First-principles data

- ScGaAlN3 [Imm2, no. 44], under biaxial strain of -3% in the (001) plane: MACE-MPA-0 (machine-learned potential) average volume per atom 9.6 Å^3/atom